According to RPBE + transition-state theory with a kT/h prefactor, O-vacancy defect near the interface between SiO2 and Si(001) (0.0 Å into the Si from interface 1, total charge 0, reaction: Si-Si + NH3 → Si-NH2 + H-Si) (remark: one path at one site in one model; the bonds that change differ from those named; may include a change elsewhere in the stack; more than one step, with one saddle converged; not checked against measurements) has a log10 of the zero-point-corrected forward rate per second (at 125 °C) of -10.7, a log10 of the zero-point-corrected forward rate per second (at 400 °C) of -0.8, a log10 of the zero-point-corrected reverse rate per second (at 125 °C) of -2.7 and a log10 of the zero-point-corrected reverse rate per second (at 400 °C) of 3.9.
According to transition-state theory on rev-vdW-DF2//r2SCAN+rVV10, the reaction Si2Cl6(g) → Si2Cl5* + Cl* (dissociative adsorption; Si2Cl5 goes to the Si rest atom and Cl to the Si adatom) at an adatom and the nearest rest atom (bare Si and bare Si) on clean Si(111)-2×2 with adatoms (1.54 nm² cell) (remark: r2SCAN+rVV10 missed its lab check on barriers) has a log10 of the rate of crossing the barrier in s⁻¹ (from the gas at 1 Torr, per free site, 400 °C) of 2.0, a log10 of the rate of crossing the barrier in s⁻¹ (from the gas at 1 Torr, per free site, 600 °C) of 1.6, a log10 of the rate of crossing the barrier in s⁻¹ (from the gas at 1 Torr, per free site, 800 °C) of 1.4, a log10 of the rate of crossing the barrier in s⁻¹ (from the gas at 1 Torr, per free site, 1000 °C) of 1.3, a log10 of the rate constant of crossing the barrier in s⁻¹ (from the adsorbed state, 400 °C) of 10.5 and a log10 of the rate constant of crossing the barrier in s⁻¹ (from the adsorbed state, 600 °C) of 10.8.
At the DD-RSH-CAM level, an Ir-for-Zn substitution (IrZn) in inverse spinel zinc orthostannate (space group P4_122, tetragonal) (site 4a, first coordination shell 6 × O, average site–O distance 2.13 Å) shows an emission width at 300 K (electron capture at charge +2) of 0.62 eV.
According to r2SCAN on HSE06 geometries, a Rh-for-Zr substitution (RhZr) in baddeleyite (zirconia) (charge 0, spin 1/2, about C1 symmetry, nucleus: Zr with 7 O at 2.07 to 2.27 Å, 3.61 Å from the atom with the most spin) (remark: hardly checked against measurements for such a metal; the isotropic part lacks core polarization; in a test radical the isotropic part was over 25% off the all-electron value) has an axial ⁹¹Zr hyperfine coupling b (A∥ = a + 2b) of -1.10 MHz.